1. Ni(PF₃)₄* → Ni(PF₃)₃* + PF₃* step on a mixed Ni/Si-terminated NiSi(111) slab carrying 2.6 co-adsorbed N(CH₃)₂ per nm², supercell area of 1.54 nm²: RPBE//rev-vdW-DF2 (remark: the clean surface was searched harder than the layer; no saddle was found on the path) adsorbate-induced change in the proposed pathway's maximum energy with respect to the clean surface (gas reference) 0.13 eV